formula  space group  case  method  remark  result
AlPSiS  -  neutral vacant silicon site in a sheet, 48-atom cell  HSE06  doubtful  IP 6.28 eV
pentaniobium trisilicide  P63/mcm  germanium replacing silicon, 1 in 12  PBEsol  -  N(E) within ~0.4 eV of EF 0.663 states/eV per atom